First-principles data

According to r2SCAN0, Sc₈VSi₇O₂₈ in Cm (remark: the magnetic order is undecided) has a net magnetic moment μ of 0.02 Bohr magnetons per atom.

According to r2SCAN+U, Ca₇Ce₈Re₈TlH₄₈ in F4̄3m (remark: the magnetic order is undecided) has a net magnetic moment μ of 0.10 Bohr magnetons per atom.

At the r2SCAN meta-GGA level, Ta₁₆C₈SbAs₇ in P6̄m2 shows a net magnetic moment μ of 0.00 Bohr magnetons per atom.

At the r2SCAN meta-GGA level, Ga15Sn8NbO32 in P1 shows a net magnetic moment μ of 0.00 Bohr magnetons per atom.

According to r2SCAN meta-GGA, Mg₂Cd₂TeSe₃ in C2 has a net magnetic moment μ of 0.00 Bohr magnetons per atom.

At the HSE06 hybrid DFT level, Cu₂MgGeTe₄ in I4̄2m shows a net magnetic moment μ of 0.00 Bohr magnetons per atom.

According to r2SCAN+rVV10, SrAu₂Ge₂ in I4/mmm has a net magnetic moment μ of 0.00 Bohr magnetons per atom.

At the HSE06 hybrid DFT level, AgIn3As2Se2 in P-4m2 shows a net magnetic moment μ of 0.00 Bohr magnetons per atom.

At the optB86b-vdW level, SbSe₂ in C2/m shows a net magnetic moment μ of 0.00 Bohr magnetons per atom.

According to HSEsol, Ag₄₀SnSi₇O₃₂ in Cm has a net magnetic moment μ of 0.00 Bohr magnetons per atom.

At the r2SCAN+U level, Sr₇CuW₁₆O₄₈ in P1 shows a net magnetic moment μ of 0.21 Bohr magnetons per atom.

At the r2SCAN meta-GGA level, Hf₂ZnB₂ in P6̄m2 shows a net magnetic moment μ of 0.00 Bohr magnetons per atom.

At the r2SCAN meta-GGA level, ScMg₂Pt in Fm3̄m shows a net magnetic moment μ of 0.00 Bohr magnetons per atom.

At the r2SCAN+rVV10 level, MgAg₃Sn in Cmcm shows a net magnetic moment μ of 0.00 Bohr magnetons per atom.

According to r2SCAN+D4, Nb2Te in P21/m has a net magnetic moment μ of 0.00 Bohr magnetons per atom.

At the r2SCAN meta-GGA level, 2H-LiNbSe₂ in P6₃/mmc shows a net magnetic moment μ of 0.00 Bohr magnetons per atom.

At the r2SCAN+rVV10 level, Cs₂HfF₆ in P3̄m1 shows a net magnetic moment μ of 0.00 Bohr magnetons per atom.

According to r2SCAN meta-GGA, Sc₆Pt₅Ga in Cmmm has a net magnetic moment μ of 0.00 Bohr magnetons per atom.

At the r2SCAN+rVV10 level, In₄SbSe₃ in I4/mmm shows a net magnetic moment μ of 0.00 Bohr magnetons per atom.

According to r2SCAN meta-GGA, Ca₂Mg₂NiAs₃ in P6₃/mmc (remark: the magnetic order is undecided) has a net magnetic moment μ of 0.06 Bohr magnetons per atom.

At the r2SCAN meta-GGA level, Tl₆TeO₆ in R3̄ shows a net magnetic moment μ of 0.00 Bohr magnetons per atom.

According to r2SCAN+rVV10, BaGa₂Se₂S₂ in Cccm has a net magnetic moment μ of 0.00 Bohr magnetons per atom.

According to r2SCAN+rVV10, ScInTe3 in P3m1 has a net magnetic moment μ of 0.00 Bohr magnetons per atom.

According to r2SCAN meta-GGA, MnCu₃ in Pm3̄m has a net magnetic moment μ of 0.00 Bohr magnetons per atom.